Formula	Space group	Case	Theory	Remark	Cell parameter a [Å]	Cell parameter along the b axis [Å]	Cell length c [Å]	Density ρ [g/cc]	⟨dNN⟩ [Å]	Smallest first-neighbour distance of iridium [Å]
Mn₃IrRhSe₈	Cm, no. 8	at 1 GPa	DFT-PBEsol	not the ground state	12.23	7.174	6.121	7.044	2.464	2.471